1. non-crystalline In–Ga–Zn oxide with [In]:[Ga]:[Zn] = 3:1:1, O atom (of those within 4 Å) whose 1s level changes most at an O vacancy (charge 0): r2SCAN with a full core hole (remark: such values missed their lab check; a learned potential made the glass; some sites may ionize in a larger cell; some sites aren't minima in HSE06; some sites include a lasting rearrangement of the glass) site-averaged O K-edge XANES onset energy (6 sites with 3 In nearest neighbors, 0.25 Mb cross-section criterion, 1 eV broadening, energy scale aligned with the measured ZnO peak) 530.68 eV, average O K-edge NEXAFS onset energy (4 sites each bonded to 3 In and 1 Ga, 0.25 Mb cross-section criterion, 1 eV broadening, aligned using the experimental ZnO peak) 531.74 eV, arithmetic mean of the oxygen K-edge onsets of the 3 sites with bonds to 1 indium, 1 gallium and 2 zinc atoms (defined at 0.25 Mb, 1 eV spectral broadening, energy axis calibrated with the measured ZnO peak) 532.07 eV, centroid of the O K-edge X-ray absorption spectrum between 528 and 548 eV, broadened by 1 eV, aligned to the experimental peak of ZnO and averaged over 31 sites 538.41 eV, O K-edge XANES centroid energy (min. of 31 sites, range 528–548 eV, broadening 1 eV, calibrated to the expt. ZnO peak) 537.86 eV, highest O K-edge XAS centroid among 31 sites (528–548 eV window, 1 eV broadening, aligned to the experimental peak of ZnO) 538.88 eV
2. bare Cu(111) surface, one impact of a neutral 25 eV F atom, incidence: normal, impact parameters: 0.71 Å and 1.90 Å (two first-layer Cu atoms), slab temperature: 0 K, depth origin: topmost host atom, positive downward: r2SCAN molecular dynamics (remark: one trajectory, not a mean) PE gain (t = 0.5 fs) -1.97 eV, PE gain (t = 4.3 fs) -3.18 eV, PE gain (t = 8 fs) -3.27 eV, PE gain (t = 12.1 fs) 9.67 eV, PE gain (t = 12.8 fs) 11.19 eV, PE gain (t = 17.7 fs) -0.08 eV
3. diamond-cubic germanium (space group Fd-3m), Al–P complex (Al_Ge–P_Ge), at the measured lattice, charge 0, C3v symmetry, atom: the defect's P, with 3 Ge and 1 Al as neighbours: r²SCAN Einstein wavenumber ν̃_E in the stiffest direction with the remaining atoms held fixed 319 1/cm, second-highest vibrational wavenumber from the single-atom partial Hessian (all other atoms frozen) 307 1/cm, lowest principal Einstein frequency of the atom with the rest of the lattice held fixed 307 1/cm
4. Mg impurity at the bcc-Mo Σ19(116)[1-10] STGB, solute coverage of one atom per 0.61 nm²: RPBE (remark: the same calculation in r2SCAN missed its lab check) segregation energy at the most stable site, relative to a substitutional site in bulk Mo (negative = favorable segregation) -0.94 eV
5. elementary step AlH(CH3)2* → Al(CH3)2* + H* on IrAl(110) (Al/Ir termination, CH2CHCH2 precoverage 2.9 nm⁻²), surface cell area 1.02 nm²: rev-vdW-DF2 (remark: this method missed its lab check on clean surfaces' barriers; an earlier saddle may be higher) forward activation barrier from the adsorbed reactant 1.23 eV, reverse reaction barrier with respect to separately adsorbed products 1.30 eV, ETS relative to the gas-phase reactant -1.62 eV
6. non-crystalline In–Ga–Zn oxide with [In]:[Ga]:[Zn] = 3:2:1, O atom (bonded to 3 In and 1 Ga; 3.97 Å from the defect) at interstitial H (charge -1; as a hydroxyl; nearest metals In at 2.6 Å, Zn at 2.6 Å, In at 2.7 Å, Ga at 2.8 Å and Ga at 3.0 Å): r²SCAN (remark: not checked against measurements; a learned potential made the glass; it may ionize in a larger cell; metals trap two of the electrons, and in HSE06 such forms are almost never as stable as charge +1; without the cell's charged background, about 0.2 eV higher per unit of positive charge; with the core hole its sign may differ) O 1s XPS binding energy shift (initial-state approximation) referenced to the mean of all O sites in the defect-free film 0.52 eV, defect-induced initial-state shift in the O 1s binding energy of the same atom -0.01 eV
7. zinc cluster containing 6 atoms on alpha-cristobalite SiO2(101), single silanol density 4.9 per nm², no reaction with the surface: rev-vdW-DF2 (remark: the same calculation in r2SCAN+rVV10 missed its lab check; the flat form isn't level) E_upright/heaped − E_flat -0.22 eV
8. diamond cubic elemental silicon, Au–Se complex (Au_Si–Se_Si), spin magnetic moments of 2 and 1 μB in charge states +1 and 0, respectively: DD-r2SCAN (remark: the spin is unsure; such values missed their lab check) 0 K emission peak width (FWHM) for capture of a CBM electron by the +1 charge state 0.10 eV, luminescence band width at 0 K for capture of a hole by the defect with charge 0 0.11 eV
9. ferroelectric orthorhombic hafnium(IV) oxide, Mn interstitial: HSE06 (remark: a lower state may be missing; less sure for a partly filled d or f shell; the host's gap may be too narrow; this method missed its lab check) transition level ε(1−/2−) measured from the VBM 5.55 eV, transition level ε(1−/2−) measured down from the CBM 0.54 eV, transition level ε(2−/3−) measured from the VBM 5.79 eV, transition level ε(2−/3−) measured down from the CBM 0.31 eV
10. AlFI* → AlI* + F* over the clean Al-terminated D023-ZrAl3(110) surface: harmonic transition-state theory on RPBE//rev-vdW-DF2 log10(kf/s⁻¹) at 200 °C 8.5, log10(kf/s⁻¹) at 300 °C 9.3, log10(kf/s⁻¹) at 400 °C 9.9, base-10 logarithm of the per-site reverse rate constant in s⁻¹ at 300 °C and unit coverages 11.0
11. solid MgNb2(C2H6O)2(OEt)12 (C2H6O has SMILES CCO), molecular crystal, space group P-1, 1 formula unit per primitive cell, one ordered component of a disordered crystal: rev-vdW-DF2 (remark: this method missed its lab check on differences between like compounds; melting and decomposition are ignored; this method overstates metal-organics' vapor pressures, on average over tenfold; this functional's sublimation energies depend on the pseudopotentials) log10 vapour pressure (Pa) at 25 °C -7.8, log10 vapour pressure (Pa) at 125 °C -0.2, log10 vapour pressure (Pa) at 175 °C 2.3, log10 vapour pressure (Pa) at 225 °C 4.3, temperature for a sublimation pressure of 1 Torr 443 K
12. magnesium aluminium oxide (MgAl2O4) (space group Fd-3m), spinel, [100] tension, all other stress components relaxed: RPBE Cauchy stress at 15% tensile strain 18.0 GPa
13. α-AlF3(01-12), six-coordinated site, ligand transfer F* + TiCl4 → Cl* + TiFCl3, which hands Cl to a top Al atom (originally bonded to 6 F; already with 2 Cl in place of as many F), 1.92 nm² surface cell: HSE06-D3(BJ)//r2SCAN+rVV10 (remark: not checked against measurements) ΔE_ads before reaction (negative if bound) -1.49 eV
14. Al3Sc (space group Pm-3m), randomly placed Re atoms on Al sites, 2.9 per 100 lattice sites, or 4% of the Al sites: r2SCAN on PBEsol geometries rough proportion of the projected density of states (PDOS) at the Fermi energy due to scandium 58 %, rough proportion of the projected density of states (PDOS) at the Fermi energy due to aluminum 25 %, rough proportion of the projected density of states (PDOS) at the Fermi energy due to rhenium 17 %
15. the aqueous cleavage of the Si-Ge bond of Si(GeH3)2(OH)-GeH3 (a cluster model of SiGe) by HF2⁻ with NH4⁺, 3 further explicit waters, etchant at 1 mol/L, its parts already together, associative path: ωB97M-V/SMD//B3LYP-D4 (remark: this method missed its lab check) reactant-complex free energy at 25 °C, referenced to the free reactants 18.2 kJ/mol, ΔG‡(TS1) vs. separated reactants (Si–F formation, 25 °C) 59.5 kJ/mol, ΔG(INT1, adduct) at 25 °C relative to separated reactants 43.4 kJ/mol, free energy of intermediate 2, with the bond cleaved and a new group on the centre, relative to the isolated reactants at 25 °C 46.3 kJ/mol, ΔG(TS3, 2 H transfers) vs. separated reactants at 25 °C 52.8 kJ/mol, G_rel of the product complex (25 °C, reference: infinitely separated reactants) -72.1 kJ/mol
16. elemental rhodium (Rh) (space group Fm-3m), sulfur replacing rhodium at the pure edge (1/2)⟨110⟩ dislocation, Burgers vector b = 1/2⟨110⟩, ξ = ⟨112⟩, glide on (111), linear defect density of 1 per 9.3 Å: r2SCAN on PBEsol geometries (remark: this method missed its lab check in other metals) dislocation binding energy Eb (Eb > 0 means attraction) 0.94 eV
17. AlCpCl adsorbed on Al/Cu-terminated θ-CuAl2(101): rev-vdW-DF2 nearest surface Cu distance from adsorbate Al 2.42 angstrom, minimum Al-Al bond length between adsorbate and surface 2.71 angstrom, nearest surface Al distance from adsorbate Cl 2.62 angstrom, max. Al-C bond length (adsorbate) 2.19 angstrom, r_max(C–C), adsorbate-internal bonds 1.45 angstrom, Al–Cl bond length in the adsorbate 2.28 angstrom
18. diamond (carbon), Zn interstitial: G0W0 from r2SCAN + r2SCAN relaxation energies (remark: a lower state may be missing; not converged with the cell's size; the host's gap may be too narrow; not checked against measurements) transition level ε(0/1−) measured from the VBM 3.13 eV
19. clean m-ZrO2(-111), surface O atom (bonded to 2 Zr, and to C of the adsorbate; level with the adsorbate-free surface's top heavy atom) beside intact adsorbed dicobalt hexacarbonyl tert-butylacetylene, adsorbed at a surface density of 0.75 × 10¹⁴ per cm²: r2SCAN ΔSCF on r2SCAN+rVV10 geometries (remark: its lab check passed, but had no case like this; at best metastable, as a reacted form is lower) O 1s BE shift from the substrate line (initial-state part only) 0.71 eV
20. BP (F-43m) with Se on 1.56% of the P sites (6.7×10²⁰ cm⁻³), periodic array of neutral dopants, at the undoped r2SCAN lattice, no spin-orbit coupling: TASK on r2SCAN geometries (remark: not checked against measurements) height of the Fermi level above the conduction band bottom for rigid-band doping of the pure crystal to the same free-electron density 0.199 eV, DOS(EF) of the pristine host under equivalent rigid-band electron doping 4.9e+21 per eV per cm³
21. zinc-blende GaAs (space group F-43m), O on As's site next to Sn on Ga's site, charge +1, spin 1/2, about C3v symmetry, nucleus: As with 3 Ga at 2.46 to 2.47 Å and 1 Sn at 2.61 Å, 2.61 Å from the atom with the most spin, mean of 3 alike: r2SCAN on HSE06 geometries (remark: this charge is never the stable one; the isotropic part lacks core polarization; in a test radical the isotropic part was over 25% off the all-electron value) isotropic hyperfine coupling to arsenic-75 20.8 MHz, axial hyperfine interaction parameter b for ⁷⁵As (where A∥ = a + 2b) 31.0 MHz
22. H_i defect in amorphous In-Si-Zn oxide, cation ratio In:Si:Zn = 3:1:2, model 3 (145 atoms/cell): r²SCAN (remark: a learned potential made the glass; not checked against measurements; the RPA puts such levels lower in energy) +1/-1 charge-state transition level measured downward from the CBM (each charge at its preferred site, non-hydride configurations excluded at -1) -0.75 eV
23. Hf(CH3O)(MeCp) adsorbed on Hf/N-terminated HfN(100): rev-vdW-DF2 (remark: this method missed its lab check) formation energy referenced to solid Hf and gas-phase CH4, H2O and H2 3.83 eV
24. gas-phase dissociative electron attachment e⁻ + SbCl3(SMe2) → SbCl2(SMe2)⁻ (as loosely held pieces) + Cl: B2GP-PLYP-D3(BJ)//ωB97X-D3(BJ) (remark: not checked against measurements; a ground state's spin is unsure) minimum energy thermochemically required for the reaction at 0 K 1.61 eV
25. rutile germanium(IV) oxide (space group P42/mnm), Au on the Ge site, charge -1, spin 1, about D2h symmetry, nucleus: O with 2 Ge at 1.82 to 1.84 Å and 1 Au at 2.08 Å, 2.08 Å from the atom with the most spin, mean of 4 alike: r2SCAN on HSE06 geometries (remark: in a test radical the isotropic part was over 25% off the all-electron value) ¹⁷O isotropic hyperfine coupling constant -51.3 MHz, uniaxial hyperfine constant b of the oxygen-17 nucleus (A∥ = a + 2b) -13.5 MHz
26. H_i in a-In-Nb-O (In:Nb = 5:1): HSE06 (relaxed in HSE06) (remark: a learned potential made the glass; not checked against measurements) site-to-site standard deviation of the minimum single-hop proton migration barrier to another O, q = +1 0.27 eV
27. ZnSe:Al (F-43m, N_Al = 3.4×10²⁰ cm⁻³, 1.56% of Zn sites), regularly spaced neutral dopants, constrained to the pristine r2SCAN cell, no SO coupling: LAK on r2SCAN geometries (remark: not checked against measurements) VBM energy of the doped crystal relative to the pristine VBM, after alignment at the host cores -0.025 eV, spectral weight PKm(k) of the valence band edge state 97 %, atom-projected weight of Al at the valence band edge EV 0.0 %, ΔE_CBM (doped minus undoped, host cores aligned) -0.036 eV, band-unfolding weight of the CBM state 99 %, Al contribution to the conduction band minimum 1.2 %
28. a-Si2N2O (1.7 NH2 nm⁻², 3.4 OH nm⁻², 3.4 NH nm⁻²), etch step (*NH)2(*O)SiF + H2O(g) → (*NH)2SiF(OH) + *OH (H2O breaking the Si-O back bond), initial-state bond distances at the Si site: 1.59 Å to F, 1.64 Å to O, 1.69 and 1.71 Å to N, with the 1.64 Å bond breaking, surface cell of 1.18 nm²: transition-state theory on r2SCAN+rVV10 (remark: this method missed its lab check on barriers; a lower path may exist; its edge-sharing tetrahedra may be unusually reactive; one patch of a glass that a learned potential made; one site of one small amorphous model; the surface is metastable, as it has a lower form) log₁₀[r(1 Torr, 25 °C)/s⁻¹] for reaction from the gas phase (r per free site) -20.5, log₁₀[r(1 Torr, 250 °C)/s⁻¹] for reaction from the gas phase (r per free site) -10.8, log₁₀[r(1 Torr, 600 °C)/s⁻¹] for reaction from the gas phase (r per free site) -5.5, log10 of the rate constant in s⁻¹ for reaction from the adsorbed state at 25 °C -18.4, log10 of the rate constant in s⁻¹ for reaction from the adsorbed state at 250 °C -5.0, log10 of the rate constant in s⁻¹ for reaction from the adsorbed state at 600 °C 2.1
29. the transition state of the gas-phase silylation NbBr5 + Si2Cl6 → Nb(SiCl3)Br4 + SiBrCl3, singlet path: ωB97X-D3(BJ) modulus of the imaginary frequency ω‡ 164 1/cm, bond length d_Nb–Cl of the additional bond between the two reacting species 2.60 angstrom, order of the additional niobium-chlorine bond between the two reacting species from Mayer analysis 0.56, sum of Hirshfeld charges on the atoms of the first reactant 0.23 e
30. F_i point defect near the interface of a-HfO2 on a-In3GaZn2O8, on the a-HfO2 side, 0.6 Å from interface 2, bonds to Hf: 1 at charge +1, 2 at charge -1: r²SCAN (remark: one site in one model; shallow levels aren't counted; includes a wider rearrangement of the stack) lowest-formation-energy charge state with the Fermi level at the valence band edge of amorphous In3GaZn2O8 1 e, equilibrium charge state at EF = EC in a-In3GaZn2O8 -1 e
31. gas-phase formation of SnBrCl and HCl from SnCl2 and HBr by protonolysis: PW6B95-D3(BJ)//ωB97X-D3(BJ) (remark: the same calculation in ωB97M-V missed its lab check on activation energies; the saddle lies below the separated products) H(TS) − H(separated reactants) at 298 K on the singlet (S = 0) surface -18.8 kJ/mol
32. m-Hf0.5Zr0.5O2 (-111) slab in vacuum (P21/c, 6 cation layers), Hf and Zr in alternate planes, with 2 H2O taken up on each face, doped with 2 La for Hf and 1 O vacancy per 44 Å² cell, dopants in the second cation layer at the face with the higher vacuum level before doping: PBEsol on r2SCAN+rVV10 geometries (remark: not checked against measurements) dopant solution energy (source: hexagonal La2O3, sink: monoclinic HfO2) 0.666 eV per La